Calculated properties

Compound	Symmetry	Method	Remark	⟨ε∞⟩	Directionally averaged long-wavelength refractive index
PdV₂SrS₈	#147	PBEsol	doubtful	16.98	4.121